Calculations on gaseous Nb(vinyl)F4 (name: tetrafluoro(vinyl)niobium) with binary-encounter-Bethe (BEB) theory on Hartree-Fock orbitals with an ωB97M-V threshold (remark: not checked against measurements; Hartree-Fock's electronic state may differ from DFT's) yield a peak value of the total electron ionisation cross-section Q_ion of 11.1 Å² and an electron energy at the ionization cross section maximum of 104 eV.
With binary-encounter-Bethe (BEB) theory on Hartree-Fock orbitals with an ωB97M-V threshold, we obtain for gaseous GaH2Ph (name: dihydrido(phenyl)gallium) (remark: not checked against measurements) a peak value of the total electron ionisation cross-section Q_ion of 16.1 Å² and an electron energy at the ionization cross section maximum of 73 eV.
With binary-encounter-Bethe (BEB) theory on Hartree-Fock orbitals with an ωB97M-V threshold, we obtain for gaseous Zn(allyl)Cl (name: (allyl)chlorozinc) (remark: not checked against measurements) a peak value of the total electron ionisation cross-section Q_ion of 13.0 Å² and an electron energy at the ionization cross section maximum of 75 eV.
With binary-encounter-Bethe (BEB) theory on Hartree-Fock orbitals with an ωB97M-V threshold, we obtain for gaseous In(NMe2)2 (name: bis(dimethylamido)indium) (remark: not checked against measurements; its ionization threshold is unsure) a peak value of the total electron ionisation cross-section Q_ion of 20.0 Å² and an electron energy at the ionization cross section maximum of 76 eV.
Calculations on gaseous Pt(MeCp) (name: (methylcyclopentadienyl)platinum) with binary-encounter-Bethe (BEB) theory on Hartree-Fock orbitals with an ωB97M-V threshold (remark: not checked against measurements; Hartree-Fock's electronic state may differ from DFT's) yield a peak value of the total electron ionisation cross-section Q_ion of 21.0 Å² and an electron energy at the ionization cross section maximum of 72 eV.
With binary-encounter-Bethe (BEB) theory on Hartree-Fock orbitals with an ωB97M-V threshold, we obtain for gaseous RuMeCl3 (name: trichloro(methyl)ruthenium) (remark: not checked against measurements; Hartree-Fock's electronic state may differ from DFT's; a ground state's spin is unsure) a peak value of the total electron ionisation cross-section Q_ion of 16.6 Å² and an electron energy at the ionization cross section maximum of 74 eV.
Calculations on gaseous CoF (name: cobalt monofluoride) with binary-encounter-Bethe (BEB) theory on Hartree-Fock orbitals with an ωB97M-V threshold (remark: not checked against measurements; Hartree-Fock's electronic state may differ from DFT's; a ground state's spin is unsure; spin-contaminated) yield a peak value of the total electron ionisation cross-section Q_ion of 4.18 Å² and an electron energy at the ionization cross section maximum of 100 eV.
Calculations on gaseous SnEt2 (name: diethyltin) with binary-encounter-Bethe (BEB) theory on Hartree-Fock orbitals with an ωB97M-V threshold (remark: not checked against measurements) yield a peak value of the total electron ionisation cross-section Q_ion of 16.0 Å² and an electron energy at the ionization cross section maximum of 65 eV.
With binary-encounter-Bethe (BEB) theory on Hartree-Fock orbitals with an ωB97M-V threshold, we obtain for gaseous SiClI3 (name: chlorotriiodosilane) (remark: not checked against measurements) a peak value of the total electron ionisation cross-section Q_ion of 20.5 Å² and an electron energy at the ionization cross section maximum of 58 eV.
Calculations on gaseous SnH3(NMe2) (name: (dimethylamido)trihydridotin) with binary-encounter-Bethe (BEB) theory on Hartree-Fock orbitals with an ωB97M-V threshold (remark: not checked against measurements) yield a peak value of the total electron ionisation cross-section Q_ion of 12.9 Å² and an electron energy at the ionization cross section maximum of 68 eV.
With binary-encounter-Bethe (BEB) theory on Hartree-Fock orbitals with an ωB97M-V threshold, we obtain for gaseous Hf(SiH3)4 (name: tetrakis(silyl)hafnium) (remark: not checked against measurements; Hartree-Fock's electronic state may differ from DFT's) a peak value of the total electron ionisation cross-section Q_ion of 23.4 Å² and an electron energy at the ionization cross section maximum of 58 eV.
With binary-encounter-Bethe (BEB) theory on Hartree-Fock orbitals with an ωB97M-V threshold, we obtain for gaseous TiCpF (name: (cyclopentadienyl)fluorotitanium) (remark: not checked against measurements; Hartree-Fock's electronic state may differ from DFT's) a peak value of the total electron ionisation cross-section Q_ion of 14.7 Å² and an electron energy at the ionization cross section maximum of 81 eV.
With binary-encounter-Bethe (BEB) theory on Hartree-Fock orbitals with an ωB97M-V threshold, we obtain for gaseous AlCl3(CO) (name: carbonyltrichloroaluminium) (remark: not checked against measurements) a peak value of the total electron ionisation cross-section Q_ion of 13.7 Å² and an electron energy at the ionization cross section maximum of 74 eV.
Calculations on gaseous Sc(MeCp)3 (name: tris(methylcyclopentadienyl)scandium) with binary-encounter-Bethe (BEB) theory on Hartree-Fock orbitals with an ωB97M-V threshold (remark: not checked against measurements; Hartree-Fock's electronic state may differ from DFT's) yield a peak value of the total electron ionisation cross-section Q_ion of 43.9 Å² and an electron energy at the ionization cross section maximum of 73 eV.
Calculations on gaseous SeF (name: selenium monofluoride) with binary-encounter-Bethe (BEB) theory on Hartree-Fock orbitals with an ωB97M-V threshold (remark: not checked against measurements) yield a peak value of the total electron ionisation cross-section Q_ion of 4.61 Å² and an electron energy at the ionization cross section maximum of 76 eV.
Calculations on gaseous TiH (name: titanium monohydride) with binary-encounter-Bethe (BEB) theory on Hartree-Fock orbitals with an ωB97M-V threshold (remark: not checked against measurements; Hartree-Fock's electronic state may differ from DFT's) yield a peak value of the total electron ionisation cross-section Q_ion of 5.54 Å² and an electron energy at the ionization cross section maximum of 44 eV.